Calculated properties

| Compound | Case | Method | Remark | Result |
|---|---|---|---|---|
| (OH + H)/Ge(100)-(2×1) (one pair per dimer, all OH on one side of the row) | Cl atom (in AlCl2; bonded to Al; one of 2 alike) of the adsorbed product of the step O-H* + AlCl3 → O-AlCl2* + HCl, adsorbate coverage of 0.78 per nm² | PBEsol ΔSCF on r²SCAN+rVV10 geometries | its lab check passed, but had no case like this; the product may have lower forms | Cl 2p3/2 binding energy (referenced to the vacuum level of the adsorbate-free surface, calibrated to one measured line) 203.69 eV |
| a-SiO$_2$ (4.1 OH/nm²) | Cl atom (in a molecule with no bond to the surface; bonded to W; one of 6 alike) of intact adsorbed WCl6, adsorbate coverage of 0.69 per nm² | HSE06 ΔSCF on r²SCAN+rVV10 geometries | its lab check passed, but had no case like this; one small patch, and a learned potential made the glass; the surface is metastable, as it has a lower form; less sure, as electrons probably drifted into a level that the hole pulls down | Cl 2p3/2 binding energy (referenced to the vacuum level of the adsorbate-free surface, calibrated to one measured line) 205.34 eV |
| bare W(110) | Cl atom (in BCl2; bonded to B, and to 2 W of the surface) of the adsorbed product of the step BCl3 → BCl2* + Cl*, coverage 0.88 per nm² | RPBE ΔSCF on r²SCAN+rVV10 geometries | its lab check passed, but had no case like this; the product may have lower forms | Cl 2p3/2 binding energy (referenced to the Fermi level, calibrated to one measured line) 199.97 eV |
| bare Al(111) | Cl atom (in AlCl2; bonded to Al) of the adsorbed product of the step AlCl3 → AlCl2* + Cl*, coverage 0.91 per nm² | RPBE ΔSCF on r²SCAN+rVV10 geometries | its lab check passed, but had no case like this; the product may have lower forms | Cl 2p3/2 binding energy (referenced to the Fermi level, calibrated to one measured line) 198.86 eV |
| β-Si$_3$N$_4$(0001) surface with 6.0 NH$_2$ and 6.0 NH groups per nm² | Cl atom (in a molecule with no bond to the surface; bonded to Cl) of intact adsorbed Cl2, adsorbate coverage of 0.67 per nm² | HSE06 ΔSCF on r²SCAN+rVV10 geometries | its lab check passed, but had no case like this; less sure, as electrons probably drifted into a level that the hole pulls down; a charge-transfer final state, so the main line may lie higher | Cl 2p3/2 binding energy (referenced to the vacuum level of the adsorbate-free surface, calibrated to one measured line) 202.40 eV |
| bare Ir(111) | Cl atom (in a molecule with no bond to the surface; bonded to Si; one of 6 alike) of intact adsorbed Si2Cl6, coverage 0.98 per nm² | PBEsol ΔSCF on r²SCAN+rVV10 geometries | its lab check passed, but had no case like this; at best metastable, as a reacted form is lower | Cl 2p3/2 binding energy (referenced to the Fermi level, calibrated to one measured line) 199.68 eV |
| fluorinated wurtzite ZnO(0001), with 5.6 bridging F per nm² | Cl atom (bonded to 3 Zn of the surface) of reacted SiMe3Cl (split into C3H9FSi (with F from the slab, with no bond to the surface) and Cl (on Zn)), coverage 0.92 per nm² | PBEsol ΔSCF on r²SCAN+rVV10 geometries | its lab check passed, but had no case like this; the slab has an unscreened polarization field; the slab's own field lowers the top's lines by roughly 0.2 eV against the substrate's; other products may be lower | Cl 2p3/2 binding energy (referenced to the vacuum level of the adsorbate-free surface, calibrated to one measured line) 204.33 eV |
| chlorinated (-111) surface of monoclinic HfO$_2$ carrying 2.3 terminal (singly bonded) and 6.9 bridging Cl per nm² | surface Cl atom (bonded to H and Hf; donating an H bond to Cl; 0.9 Å above the adsorbate-free surface's top heavy atom) beside reacted HF (split into F (on Hf) and H (on Cl)), adsorbate coverage of 0.76 per nm² | r²SCAN ΔSCF on r²SCAN+rVV10 geometries | its lab check passed, but had no case like this; other products may be lower | Cl 2p3/2 binding energy (referenced to the vacuum level of the adsorbate-free surface, calibrated to one measured line) 205.70 eV |
| Ru(0001), with a quarter layer of O in hcp hollows (2×2) | Cl atom (bonded to Ga; one of 2 alike) of intact adsorbed GaCl3, coverage 0.99 per nm² | PBEsol ΔSCF on r²SCAN+rVV10 geometries | its lab check passed, but had no case like this; at best metastable, as a reacted form is lower | Cl 2p3/2 binding energy (referenced to the Fermi level, calibrated to one measured line) 198.68 eV |
| clean Rh(111) | Cl atom (bonded to P; one of 2 alike) of intact adsorbed PCl3, adsorbate coverage of 1.01 per nm² | r²SCAN ΔSCF on r²SCAN+rVV10 geometries | its lab check passed, but had no case like this; at best metastable, as a reacted form is lower | Cl 2p3/2 binding energy (referenced to the Fermi level, calibrated to one measured line) 199.21 eV |
| hydroxylated alpha-phase Al$_2$O$_3$ (0001) with 15.3 × 10¹⁴ bridging OH groups per cm² | Cl atom (in Cl2Hf; bonded to Hf; one of 2 alike) of the adsorbed product of the step O-H* + O-HfCl3* → (O)2HfCl2* + HCl (earlier: HfCl4 binds at O-H and loses Cl as HCl), adsorbate coverage of 0.73 per nm² | PBEsol ΔSCF on r²SCAN+rVV10 geometries | its lab check passed, but had no case like this; the product may have lower forms | Cl 2p3/2 binding energy (referenced to the vacuum level of the adsorbate-free surface, calibrated to one measured line) 202.70 eV |
| adsorbate-free CoSi$_2$(111) cut to expose an intact Si-Co-Si sandwich layer | Cl atom (bonded to Al, and to Si of the surface; one of 2 alike) of intact adsorbed AlMeCl2, adsorbate coverage of 0.91 per nm² | RPBE ΔSCF on r²SCAN+rVV10 geometries | its lab check passed, but had no case like this; at best metastable, as a reacted form is lower | Cl 2p3/2 binding energy (referenced to the Fermi level, calibrated to one measured line) 199.03 eV |
| AlN(0001) with 0.75 F per top-layer Al atom | Cl atom (bonded to Si, and to Al of the surface; one of 2 alike) of intact adsorbed SiH2Cl2, adsorbate coverage of 1.00 per nm² | PBEsol ΔSCF on r²SCAN+rVV10 geometries | its lab check passed, but had no case like this; the slab has an unscreened polarization field; the slab's own field lowers the top's lines by roughly 0.55 eV against the substrate's; at best metastable, as a reacted form is lower; a bond of the surface opens | Cl 2p3/2 binding energy (referenced to the vacuum level of the adsorbate-free surface, calibrated to one measured line) 206.78 eV |
| (-111)-oriented monoclinic ZrO$_2$ after surface hydroxylation (4.5 × 10¹⁴ OH/cm² in bridging sites) | Cl atom (bonded to Zr of the surface) of intact adsorbed Si2Cl6, adsorbate coverage of 0.75 per nm² | HSE06 ΔSCF on r²SCAN+rVV10 geometries | its lab check passed, but had no case like this; partly dissociated, with a bond stretched by over 18%; a bond of the surface opens | Cl 2p3/2 binding energy (referenced to the vacuum level of the adsorbate-free surface, calibrated to one measured line) 203.14 eV |
| adsorbate-free Si(111) (2×2) surface with adatoms and rest atoms | Cl atom (bonded to Si of the surface) of reacted SiCl4 (split into Cl3Si (on Si) and Cl (on Si)), adsorbate coverage of 0.65 per nm² | HSE06 ΔSCF on r²SCAN+rVV10 geometries | its lab check passed, but had no case like this; the real surface's full reconstruction is left out; other products may be lower | Cl 2p3/2 binding energy (referenced to the vacuum level of the adsorbate-free surface, calibrated to one measured line) 203.62 eV |
| clean Pd(111) | Cl atom (in Cl4W; bonded to W) of the adsorbed product of the step WCl5 → WCl4* + Cl*, adsorbate coverage of 0.95 per nm² | PBEsol ΔSCF on r²SCAN+rVV10 geometries | its lab check passed, but had no case like this; the product may have lower forms | Cl 2p3/2 binding energy (referenced to the Fermi level, calibrated to one measured line) 198.15 eV |
| bare TiSi$_2$ (001) substrate (C54 phase) | Cl atom (bonded to Ti of the surface; one of 2 alike) of reacted MoOCl4 (split into Cl2Mo (on Si and Ti), O (on Si and Ti) and 2 × Cl (on Ti)), adsorbate coverage of 0.64 per nm² | r²SCAN ΔSCF on r²SCAN+rVV10 geometries | its lab check passed, but had no case like this; the thin slab distorts; the surface is metastable, as it has a lower form; other products may be lower | Cl 2p3/2 binding energy (referenced to the Fermi level, calibrated to one measured line) 197.92 eV |